DFT results

When Ir on the Bi site in rhombohedral AlBiO3 (1 out of 8) is calculated with PBEsol, the calculated largest spacing between adjacent energy levels near the Fermi level is 1.785 eV and the calculated highest occupied to lowest unoccupied eigenvalue gap is 1.785 eV.

We ran HSE06 on neutral interstitial He in SnTl2HgI4 [#12] (24-site supercell) and found that its calculated largest spacing between adjacent energy levels near the Fermi level is 2.094 eV and its calculated highest occupied to lowest unoccupied eigenvalue gap is 2.094 eV.

We ran HSE06+D3(BJ) on W3MoS5Te3 [P1] and found that its calculated largest spacing between adjacent energy levels near the Fermi level is 1.148 eV and its calculated highest occupied to lowest unoccupied eigenvalue gap is 1.148 eV.

We ran HSE06 on Cd on the Mg site in Mg2SrF6 [#162] (1 out of 6) and found that its calculated largest spacing between adjacent energy levels near the Fermi level is 7.855 eV and its calculated highest occupied to lowest unoccupied eigenvalue gap is 7.855 eV.

We ran PBEsol on Cu substituting for Cd (site 3 of 5) in MgCd5S4Te2 [Cm] (1 in 15) and found that its calculated largest spacing between adjacent energy levels near the Fermi level is 0.585 eV and its calculated highest occupied to lowest unoccupied eigenvalue gap is 0.000 eV.

We ran DD-r2SCANH+SOC on a neutral Sn-on-Ge antisite defect in SnHf2GeO8 [#35] (48-site supercell) and found that its calculated largest spacing between adjacent energy levels near the Fermi level is 5.556 eV and its calculated highest occupied to lowest unoccupied eigenvalue gap is 5.556 eV.

When C on the Si site in zircon (ZrSiO4) (25% C doping) is calculated with HSE06, the calculated largest spacing between adjacent energy levels near the Fermi level is 5.997 eV and the calculated highest occupied to lowest unoccupied eigenvalue gap is 5.997 eV. As measured, undoped ZrSiO4 (body-centred tetragonal, I41/amd) has a band gap of 6.5 eV (approximate).

When S on the O site (site 4 of 4) in ZnLa2O4 [#2] (1 out of 16) is calculated with RS-DDH, the calculated largest spacing between adjacent energy levels near the Fermi level is 5.098 eV and the calculated highest occupied to lowest unoccupied eigenvalue gap is 5.098 eV.

We ran PBEsol on Ga on the Si site in orthorhombic BeSiN2 [#33] (1 out of 16) (remark: doubtful: the cell isn't fully relaxed) and found that its calculated largest spacing between adjacent energy levels near the Fermi level is 4.903 eV and its calculated highest occupied to lowest unoccupied eigenvalue gap is 0.000 eV.

We ran HSE06 on neutral interstitial H in CdLiCsO2 [#12] (30-site supercell) and found that its calculated largest spacing between adjacent energy levels near the Fermi level is 2.569 eV and its calculated highest occupied to lowest unoccupied eigenvalue gap is 0.000 eV.

We ran revM06 on neutral interstitial H in BeRbF3 [#19] (40-site supercell) and found that its calculated largest spacing between adjacent energy levels near the Fermi level is 6.355 eV, its calculated highest occupied to lowest unoccupied eigenvalue gap is 6.355 eV and its net spin magnetisation per cell is 1 μB.

When Cd5S2Te3 [#44] is calculated with TASK, the calculated largest spacing between adjacent energy levels near the Fermi level is 1.613 eV and the calculated highest occupied to lowest unoccupied eigenvalue gap is 1.613 eV.

We ran PBEsol on K2Mg2AsBi [#99] and found that its calculated largest spacing between adjacent energy levels near the Fermi level is 0.603 eV and its calculated highest occupied to lowest unoccupied eigenvalue gap is 0.603 eV.

When Ba5Bi2O2 [P4/mmm] is calculated with GW (G₀W₀@r2SCAN), the calculated largest spacing between adjacent energy levels near the Fermi level is 0.724 eV and the calculated highest occupied to lowest unoccupied eigenvalue gap is 0.724 eV.

When CrAuSe4 [P2/m] is calculated with SOGGA11-X, the calculated largest spacing between adjacent energy levels near the Fermi level is 2.235 eV, the calculated highest occupied to lowest unoccupied eigenvalue gap is 2.235 eV and the maximum local spin moment is 3.165 μB.

When the neutral P vacancy (site 1 of 4) in Al3InP4 [#160] (32-site supercell) is calculated with HSE06, the calculated largest spacing between adjacent energy levels near the Fermi level is 1.063 eV and the calculated highest occupied to lowest unoccupied eigenvalue gap is 0.000 eV.

We ran BEEF-vdW on Si on the Zn site in monoclinic MoZnO4 (1 out of 4) (remark: doubtful: the run may have ended in a false, metastable or unconverged electronic or spin state) and found that its calculated largest spacing between adjacent energy levels near the Fermi level is 2.528 eV and its calculated highest occupied to lowest unoccupied eigenvalue gap is 0.000 eV. In experiments on undoped MoZnO4 (wolframite, P2/c), the band gap is 3.22 eV.

When Ga on the Zn site (site 2 of 2) in Zn2SiO4-I (1 out of 12) is calculated with LDA, the calculated largest spacing between adjacent energy levels near the Fermi level is 2.696 eV and the calculated highest occupied to lowest unoccupied eigenvalue gap is 0.000 eV. When undoped Zn2SiO4 (willemite, R-3) is measured, the band gap is 5.4 eV.

We ran RS-DDH on Sb on the Te site (10-fold site) in La2STe2 [#36] (1 out of 12) and found that its calculated largest spacing between adjacent energy levels near the Fermi level is 0.970 eV, its calculated highest occupied to lowest unoccupied eigenvalue gap is 0.970 eV, its net spin magnetisation per cell is 1 μB and its maximum local spin moment is 0.436 μB.

When Bi2Sb2SeTe5 [#12] is calculated with HSE06+D3(BJ), the calculated largest spacing between adjacent energy levels near the Fermi level is 0.389 eV and the calculated highest occupied to lowest unoccupied eigenvalue gap is 0.389 eV.

When Y substituting for Sr (site 2 of 2) in Sr4Hf3ZrO12 [P-1] (1 in 8) is calculated with HSE06, the calculated largest spacing between adjacent energy levels near the Fermi level is 5.730 eV and the calculated highest occupied to lowest unoccupied eigenvalue gap is 0.000 eV.

We ran r2SCAN+rVV10 on K on the Na site in NaC2O2 [#14] (1 out of 8) and found that its calculated largest spacing between adjacent energy levels near the Fermi level is 2.845 eV and its calculated highest occupied to lowest unoccupied eigenvalue gap is 2.845 eV.

We ran HISS on Sn3Zn3Cu6S8Se4 [#8] and found that its calculated largest spacing between adjacent energy levels near the Fermi level is 1.602 eV and its calculated highest occupied to lowest unoccupied eigenvalue gap is 1.602 eV.

We ran r2SCAN on Bi substituting for Zn in ilmenite-type ZnSiO3 [R-3] (1 in 8) and found that its calculated largest spacing between adjacent energy levels near the Fermi level is 3.523 eV and its calculated highest occupied to lowest unoccupied eigenvalue gap is 0.000 eV.